MACE-MPA-0 (machine-learned potential) predicts that a neutral S vacancy (next to 3 Mn) in Mn2SnS6 (space group C2/m) (27-atom cell, from the pure elements) (remark: doubtful: it includes the strain energy of another functional's geometry) has a defect formation enthalpy ΔH_f of 1.01 eV.
MACE-MPA-0 (machine-learned potential) gives a neutral antimony monovacancy (next to 8 Ti and 2 V) in Ti10VSb5 (space group C2) (32-atom supercell, elemental reference states) a defect formation enthalpy ΔH_f of 3.61 eV.
PBEsol gives a neutral nitrogen monovacancy (site 4 of 6) in ScAl2N3 (space group P3m1) (48-atom supercell, elemental reference states) a defect formation enthalpy ΔH_f of 4.71 eV.
r2SCAN+SOC gives a neutral hydrogen interstitial defect in Nb2Ti3C5 (space group C2/m) (30-atom supercell, elemental reference states) (remark: doubtful: it includes the strain energy of another functional's geometry) a defect formation enthalpy ΔH_f of 1.28 eV.
MACE-MPA-0 (machine-learned potential) predicts that a neutral Ti vacancy in TiCoAl5 (space group P4/mmm) (28-atom cell, from the pure elements) has a defect formation enthalpy ΔH_f of 1.86 eV.
rVV10 predicts that a neutral Ta vacancy in Hf2TaSe4Te2 (space group P3m1) (36-atom cell, from the pure elements) has a defect formation enthalpy ΔH_f of 1.30 eV.
rVV10 gives neutral indium on the tellurium site in InTeI (space group C2/m) (36-atom supercell, elemental reference states) a defect formation enthalpy ΔH_f of 1.47 eV.
r²SCAN gives neutral interstitial carbon in Zr2Ta2MoC5 (space group C2/m) (30-atom supercell, elemental reference states) a defect formation enthalpy ΔH_f of 3.42 eV.
r2SCAN+SOC gives neutral molybdenum on the germanium site (next to 2 Ge, 1 Mo and 5 Pd) in MoPd2Ge3 (space group Pmc2_1) (24-atom supercell, elemental reference states) (remark: doubtful: it includes the strain energy of another functional's geometry) a defect formation enthalpy ΔH_f of 2.68 eV.
LDA predicts that a neutral Ni vacancy (site 3 of 3) in PtNi5Al6 (space group Pmmm) (24-atom cell, from the pure elements) (remark: doubtful: it includes the strain energy of another functional's geometry) has a defect formation enthalpy ΔH_f of 1.24 eV.
vdW-DF gives a neutral gallium monovacancy (site 1 of 2) in Ba2Ga3Si (space group Fmmm) (24-atom supercell, elemental reference states) (remark: doubtful: it includes the strain energy of another functional's geometry) a defect formation enthalpy ΔH_f of 1.62 eV.
SCAN+rVV10 gives neutral interstitial antimony in Zr5Sb3 (space group P6_3/mcm) (Sb-rich limit, 48-atom supercell) (remark: doubtful: it includes the strain energy of another functional's geometry) a defect formation enthalpy ΔH_f of -1.91 eV.
SCAN+rVV10 gives a neutral aluminum monovacancy in LaMn2Al2C (space group P4/mmm) (24-atom supercell, elemental reference states) (remark: doubtful: it includes the strain energy of another functional's geometry) a defect formation enthalpy ΔH_f of 1.39 eV.
r²SCAN predicts that a neutral B vacancy (site 1 of 2) in Cd5B3O9Cl (space group Cm) (36-atom cell, from the pure elements) has a defect formation enthalpy ΔH_f of 10.62 eV.
r²SCAN predicts that a neutral S vacancy (site 2 of 3) in Zn8S3Se3Te2 (space group P3m1) (48-atom cell, from the pure elements) has a defect formation enthalpy ΔH_f of 4.25 eV.
PBEsol predicts that neutral palladium on the selenium site (next to 3 Pd) in Pd2SnTe3Se3 (space group Cm) (27-atom supercell, elemental reference states) (remark: doubtful) has a defect formation enthalpy ΔH_f of 0.24 eV.